PBEsol predicts that the (001) surface of CaPbO3 in Pnma (11.3 Å film) has a valence band maximum below the vacuum level of 6.0 eV.